GGA-PBEsol gives Ca2ZnN2 (space group I4/mmm) (remark: doubtful) a mean electronic relative permittivity of 6.453 and a long-wavelength refractive index (mean over directions) of 2.540.